Simulation summary

Calculations on ZrTi4C5 (space group #166) (ISPIN = 1) with r2SCAN yield a density of 5.30 g/cm³, a cohesive energy of 7.19 eV/atom and a states at Fermi level of 0.131 per eV per atom.